Computed values

[PET-MAD-S 1.6 (machine-learned potential)] Nb5Pd4Au (P4/mmm), (110) surface, 3.9 Å film: surface formation energy = 2.28 J m⁻²
[LDA] C2NY6(010) surface (C2/m), d_slab = 3.5 Å (remark: doubtful: it includes the strain energy of another functional's geometry): surface formation energy = 1.43 J m⁻²
[PBEsol] Al2CuRu3(10-10) surface (P-3m1), d_slab = 7.3 Å: surface formation energy = 2.34 J m⁻²
[optPBE-vdW] MoNb(110) surface (Fd-3m), d_slab = 9.0 Å (remark: doubtful: it includes the strain energy of another functional's geometry): surface formation energy = 2.56 J m⁻²